Calculated properties

## ordered AlP₀.₅Sb₀.₅ in P4̄m2, [001] axis strained uniaxially by +0.75%
PBEsol results
bulk modulus K: 67 GPa

## CN₂NbTi₂ in I4/mmm
PBEsol results
remark: doubtful
Drude plasma energy ħω_p along the c axis: 4.154 eV

## cubic Li3Bi in Fm-3m
PBEsol results
heat of formation: -0.6 eV atom⁻¹
observed: formation enthalpy -230 kJ/mol

## CuAu-ordered In₀.₅Ga₀.₅P in P4̄m2, -1% (001) biaxial strain
PBEsol results
v_L (polycrystal): 5.372 km s⁻¹
shear sound speed (polycrystalline): 2.972 km s⁻¹
Debye temperature (elastic): 349.5 K